Simulation summary

* hafnium tin oxide HfSn$_{2}$O$_{6}$ (P$\bar{3}$1m, #162): DFT-r2SCAN lowest optical phonon at the zone centre (negative if imaginary) 104.8 cm⁻¹, mean electronic relative permittivity 4.207, long-wavelength refractive index (mean over directions) 2.051
* hafnium molybdenum nitride Hf$_{3}$MoN$_{4}$ (I4/mmm, #139): optB88-vdW density of states within about 0.2 eV of the Fermi level 0.516 states/eV per atom